Calculated properties

crystal; case; method; remark; C_Q(¹⁷O) [MHz]; electric field gradient asymmetry parameter
low-density amorphous InGaZnO4 (5.53 g/cm³); "O atom (neighbours Zn at 1.95 Å (which has 5 O), Zn at 1.97 Å (4 O), In at 2.11 Å (6 O), Zn at 2.30 Å (4 O); 2.5 Å from the defect) at interstitial H (charge -1; as H on metal; nearest metals Zn at 1.7 Å, In at 1.9 Å, Zn at 3.0 Å, Ga at 3.3 Å and Ga at 3.5 Å)"; LAK on r²SCAN geometries; "such values missed their lab check; a learned potential made the glass; usually not the lowest form at this charge; the sign means little, as η is near 1"; 2.28; 0.98